Calculated properties

Calculations on near-interfacial H_i defect in an a-Al2O3/a-InGa3Zn2O8 stack (distance to interface 1 = 6.4 Å, in a-InGa3Zn2O8, CN(O) = 1 at q = +1, CN(Zn) = 2 at q = -1, EF - E_VBM(a-InGa3Zn2O8) = 0, μ referenced to H2 molecules) with hybrid DFT (HSE06) (remark: one site in one model; its depth differs with its charge; not checked against measurements) yield a formation energy (charge -1) of 3.65 eV. Calculations on an N vacancy near the interface of SiO2 on GaN(1-100) (1.7 Å into the GaN from interface 1, at a site bonded to 4 Ga, Fermi level at the VBM of GaN, against N2 molecules) with HISS (remark: one site in one model; the defect moves or rebonds away from this site; not checked against measurements) yield a formation energy (charge +1) of -0.51 eV. Calculations on a Si vacancy near the interface of HfO2/SiO2 on Si(110) (0.6 Å into the Si from interface 4, the lower (110) face of Si against SiO2, at a site bonded to 1 O + 3 Si, Fermi level at the VBM of Si, against Si) with hybrid DFT (HSE06) (remark: one site in one model; includes a wider rearrangement of the stack; not converged with the cell's size; not checked against measurements) yield a formation energy (charge +2) of 2.69 eV and a formation energy (charge +1) of 3.01 eV. Calculations on a near-interface Si vacancy in Si3N4/Si(111) (0.7 Å into the Si from interface 1, at a site bonded to 1 N + 3 Si, Fermi level at the VBM of Si, against Si) with hybrid DFT (HSE06) (remark: one site in one model; a nearby site is lower; a lower state of another sort isn't counted; not checked against measurements) yield a formation energy (charge 0) of 3.94 eV and a formation energy (charge -1) of 4.73 eV. With DFT (r2SCAN), we obtain for interstitial fluorine in amorphous gallium zinc oxide (Ga:Zn = 2:1) (site where it relaxes to a fluoride ion in the -1 charge state, F coordinated to Ga (1.89 Å) and Zn (2.16 Å), Fermi level at the CBM, relative to ½F2) (remark: a learned potential made the glass; not checked against measurements; one site in one model) a formation energy (charge -1) of -3.26 eV. With DFT (r2SCAN), we obtain for the Ga_As defect near the Al2O3/In0.5Ga0.5As(001) interface with cation termination (5.0 Å into the In0.5Ga0.5As from interface 1, the upper cation-terminated (001) face of In0.5Ga0.5As against Al2O3, at a site bonded to 2 Ga + 2 In, Fermi level at the VBM of In0.5Ga0.5As, against α-Ga and grey As) (remark: one site in one model; not checked against measurements) a formation energy (charge 0) of 2.05 eV, a formation energy (charge -1) of 2.26 eV and a formation energy (charge -2) of 2.83 eV. Calculations on F_i defect in amorphous In-Ga-Zn oxide, cation ratio In:Ga:Zn = 3:2:1 (site where it relaxes to a fluoride ion in the -1 charge state, F coordinated to two Zn (2.06, 2.16 Å) and one In (2.58 Å), Fermi level at the CBM, referenced to ½F2) with DFT (r2SCAN) (remark: a learned potential made the glass; not checked against measurements; one site in one model; includes a lasting rearrangement of the glass) yield a formation energy (charge -1) of -3.33 eV. With optB88-vdW//rev-vdW-DF2, we obtain for Cu(CH3C(O)CHC(CH2)O)(acac) adsorbed on Al/Cu-terminated θ-CuAl2(101) (acac: acetylacetonate) (remark: the same calculation in rev-vdW-DF2 missed its lab check; some starts fell apart, so it may be short-lived) a formation energy (against Cu(s), CH4(g), H2O(g) and H2(g)) of 7.29 eV. Calculations on SiHI2 adsorbed on a silicon-terminated Mo3Si(110) slab precovered with 14.8 fluorine atoms per nm² (surface cell area 1.35 nm²) with RPBE//rev-vdW-DF2 (remark: the same calculation in rev-vdW-DF2 missed its lab check on clean surfaces; the surface itself rearranges; the layer rearranges into a higher form than its reference, and a lower one may exist; the layer has a lower arrangement that the search missed; may include a further rebuilding of the surface) yield a formation energy (against HI(g), SiH4(g) and H2(g)) of 0.01 eV. Calculations on CHOH on Ru(10-15) with 1.2 chd nm⁻² preadsorbed (1.69 nm² cell, chd: 1,3-cyclohexadiene) with RPBE//rev-vdW-DF2 (remark: the same calculation in rev-vdW-DF2 missed its lab check on clean surfaces) yield a formation energy (against CH4(g), H2O(g) and H2(g)) of 1.51 eV. Calculations on H interstitial near the interface of SiO2 on the (0001) and (000-1) faces of 4H-SiC, model 3 (4.9 Å into the 4H-SiC from interface 1, the Si face, (0001), of 4H-SiC against SiO2, bonded to 1 C + 1 Si at charge +1, bonded to 3 Si at charge -1, Fermi level at the VBM of 4H-SiC, against H2 molecules) with hybrid DFT (HSE06) (remark: one site in one model; not checked against measurements) yield a formation energy (charge +1) of 0.54 eV, a formation energy (charge 0) of 2.97 eV and a formation energy (charge -1) of 4.21 eV. With rev-vdW-DF2, we obtain for Al(CH3)3Br adsorbed on Al-terminated Al3Ta(110) precovered with 8.6 C per nm² (1.4 nm² cell) (remark: this method missed its lab check on clean surfaces; the surface itself rearranges; the layer rearranges into a lower form than its reference; may include a further rebuilding of the surface) a formation energy (against Al(s), HBr(g), CH4(g) and H2(g)) of -1.31 eV and a change in adsorption energy from the clean surface (positive if weaker) of -0.86 eV. Calculations on SiHCl2 adsorbed on Si-terminated tetragonal MoSi2(112) precovered with 5.6 I per nm² (1.24 nm² cell) with optB88-vdW//rev-vdW-DF2 (remark: the same calculation in rev-vdW-DF2 missed its lab check on clean surfaces; the surface itself rearranges; the layer rearranges into a higher form than its reference, and a lower one may exist; the search may have missed a lower arrangement of the layer) yield a formation energy (against HCl(g), SiH4(g) and H2(g)) of -1.63 eV. Calculations on a vacant oxygen site near the boundary between amorphous SiO2 and the (010) face of β-phase Ga2O3 (4.3 Å into the amorphous SiO2 from interface 1, at a site bonded to 2 Si, Fermi level at the VBM of β-Ga2O3, against O2 molecules) with hybrid DFT (HSE06) (remark: one site in one model; not checked against measurements) yield a formation energy (charge +1) of 3.73 eV and a formation energy (charge 0) of 5.01 eV. Calculations on atomic H adsorbed on Al/Rh-terminated RhAl(110) precovered with 3.0 Cl per nm² (1.01 nm² cell) with rev-vdW-DF2 (remark: this method missed its lab check on clean surfaces) yield a formation energy (against H2(g)) of -0.53 eV and a change in adsorption energy from the clean surface (positive if weaker) of -0.04 eV. Calculations on (O2)_i in amorphous In–Ga–Zn–O (In:Ga:Zn = 1:3:2) (adjacent to a void, where the charge 0 state is a triplet O2 molecule with no metal bound to either O, Fermi energy at the conduction band edge, relative to gaseous O2) with DD-PBE0 (remark: a learned potential made the glass; not checked against measurements, and a related check on crystals missed; without dispersion; one site in one model) yield a formation energy (charge -1) of -0.45 eV. With DFT (r2SCAN), we obtain for a missing oxygen atom near the interface of o-HfO2(100) on a-SiO2 (2.1 Å into the amorphous SiO2 from interface 2, at a site bonded to 2 Si, Fermi level at the VBM of orthorhombic HfO2, against O2 molecules) (remark: one site in one model; not converged with the cell's size; not checked against measurements) a formation energy (charge +2) of 3.86 eV. With hybrid DFT (HSE06), we obtain for O vacancy near the amorphous La2O3/amorphous SiO2 interface (a-SiO2 side, 3.3 Å from interface 1, site with 2 Si nearest neighbors, Fermi level at the valence band maximum of a-La2O3, O2 molecule reference) (remark: one site in one model; not converged with the cell's size; not checked against measurements) a formation energy (charge -2) of 13.67 eV. With RPBE//rev-vdW-DF2, we obtain for Al(hfac)Cl adsorbed on Al/Cu-terminated η2-CuAl(001) (axes b < c < a) (hfac: hexafluoroacetylacetonate) (remark: the same calculation in rev-vdW-DF2 missed its lab check) a formation energy (against Al(s), HCl(g), H2O(g), CH4(g), HF(g) and H2(g)) of 7.68 eV. Calculations on CH3C(CH)O adsorbed on Al/Ru-terminated RuAl(110) with r2SCAN+rVV10//rev-vdW-DF2 (remark: the same calculation in rev-vdW-DF2 missed its lab check; the slab's lower magnetic state isn't used) yield a formation energy (against CH4(g), H2O(g) and H2(g)) of 2.17 eV. With DD-PBE0, we obtain for F on O's site in amorphous Ga-Zn oxide (Ga:Zn = 1:1) (at an O site originally bonded to Ga at 1.83 Å, Ga at 1.84 Å, Zn at 1.98 Å, Fermi level at the conduction band minimum, against ½F2 and ½O2) (remark: a learned potential made the glass; not checked against measurements; one site in one model; includes a lasting rearrangement of the glass) a formation energy (charge +1) of 0.99 eV. Calculations on BH/Pt(111) with rev-vdW-DF2 (remark: this method missed its lab check) yield a formation energy (against BH3(g) and H2(g)) of -2.34 eV. With HISS, we obtain for the nitrogen-on-oxygen substitutional defect in InGaZnO4 (amorphous, low density, 4.75 g/cm³) (on O site, pre-defect bond distances to Ga/In/In = 1.84/2.04/2.11 Å, EC − EF = 0, w.r.t. ½N2 and ½O2) (remark: a learned potential made the glass; not checked against measurements, and a related check on crystals missed; one site in one model) a formation energy (charge +1) of 5.46 eV. Calculations on cyclo[C(CH3)CH2CH2CHCH] adsorbed on Rh(100) with optB88-vdW//rev-vdW-DF2 (remark: the same calculation in rev-vdW-DF2 missed its lab check) yield a formation energy (against CH4(g) and H2(g)) of 3.80 eV.